DFT results

Q: What does r²SCAN give for Hf2 In2 Rh3 (space group Pn-3m)?
A: The formation energy per atom is -0.70 eV per atom.

Task: estimate the r²SCAN+rVV10 result for Ag1 O3 Ta1 (space group C2/m).
Answer: formation energy per atom -2.26 eV per atom

Q: What does r²SCAN+rVV10 give for Ga2 Mg1 N4 Si1 (space group Pmn2_1)?
A: The formation energy per atom is -1.06 eV per atom.

Task: estimate the HSE result for Ag1 In2 Sb1 Te2 (space group Cm).
Answer: formation energy per atom -0.33 eV per atom

Q: What does r²SCAN give for Cu2 O7 Sr4 (space group P2_1/c)?
A: The formation energy per atom is -2.20 eV per atom.

Q: What does HSE give for Mg3SeS2 (space group Cmc21)?
A: The formation energy per atom is -1.52 eV per atom.

Q: What does r²SCAN+D4 give for Mo5 Se6 Te2 (space group Cmce)?
A: The formation energy per atom is -0.36 eV per atom.

Task: estimate the r²SCAN result for Cu1 Pt3 Tb4 (space group Pm).
Answer: formation energy per atom -1.13 eV per atom

Q: What does r²SCAN give for Rh1 Ta1 (space group P4/mmm)?
A: The formation energy per atom is -0.50 eV per atom.

Task: estimate the r²SCAN0 result for Ca26 O27 Zn1 (space group Fm-3m).
Answer: formation energy per atom -3.14 eV per atom

Q: What does r²SCAN give for HfPt5Al (space group P4/mmm)?
A: The formation energy per atom is -1.03 eV per atom.

Task: estimate the r²SCAN result for Y2Zn3 (space group Immm).
Answer: formation energy per atom -0.35 eV per atom

Q: What does r²SCAN give for Bi2 O9 Si3 (space group P6_3/m)?
A: The formation energy per atom is -2.45 eV per atom.

Task: estimate the HSE06+D3 result for Mg2Ga2Se2S3 (space group P-3m1).
Answer: formation energy per atom -1.18 eV per atom

Task: estimate the r²SCAN+rVV10 result for Heusler Ni2ZrGa.
Answer: formation energy per atom -0.55 eV per atom

Task: estimate the r²SCAN result for Ga2 Ge1 Ni2 (space group P-3m1).
Answer: formation energy per atom -0.30 eV per atom

Task: estimate the r²SCAN result for ordered Hf0.5Zr0.5O2 (space group P-1).
Answer: formation energy per atom -3.77 eV per atom

Q: What does r²SCAN give for VCoOs (space group P63/mmc)?
A: The formation energy per atom is -0.17 eV per atom.

Task: estimate the r²SCAN result for Ru1 Tm1 (space group Pm-3m).
Answer: formation energy per atom -0.48 eV per atom

Q: What does r²SCAN give for Nd1 Ni1 Sn1 (space group Pnma)?
A: The formation energy per atom is -0.65 eV per atom.

Q: What does r²SCAN give for Ga7Re(BF4)8 (space group P1)?
A: The formation energy per atom is -2.50 eV per atom.

Task: estimate the r²SCAN result for Y6Bi17RhO36 (space group P1).
Answer: formation energy per atom -1.83 eV per atom

Task: estimate the r²SCAN result for L12 Pt3Ge (space group Pm-3m).
Answer: formation energy per atom -0.21 eV per atom

Task: estimate the r²SCAN+rVV10 result for S1 Se1 V1 (space group R3m).
Answer: formation energy per atom -0.95 eV per atom